rVV10 run on Pb2Si3C3Sn2 (space group P3m1) finished: density ρ = 6.721 g cm⁻³, average distance from each atom to its closest neighbor = 2.300 Å, lattice parameter a = 3.269 Å, unit-cell edge length c = 20.62 Å, mean radius of the first coordination shell around the lead site = 3.173 Å
r2SCAN+D3(BJ) run on β-GaSe (space group P63/mmc) finished: relative energy vs. the P-6m2 polymorph = 0.05 meV per atom
DFT-PBE run on LaPbAlNbO6 (space group F-43m) finished: ΔH_f = -2.57 eV atom⁻¹
DFT-PBE run on NbTi3O8 (space group C222), -1% biaxial strain in the (001) plane finished: net magnetization = 0.03 μ_B/atom
DFT-PBE run on TmCu5Co4Sn4 (space group I4/mcm) finished: lattice parameter a = 8.413 Å, unit-cell edge length c = 12.50 Å
DFT-PBEsol run on NiPt (space group P-6m2) (remark: doubtful) finished: ⟨v_F⟩ = 2.405 10⁵ m/s
PBE+D3(BJ) run on TaW2SnSe8 (space group Pmm2) finished: ΔH_f = -0.39 eV atom⁻¹
DFT (r2SCAN) run on hcp elemental ruthenium (space group P63/mmc), biaxially strained by -1% in the (0001) plane finished: D(E) averaged from about 0.2 eV below to about 0.2 eV above E_F = 0.722 states/eV per atom, ⟨v_F⟩ = 7.394 10⁵ m/s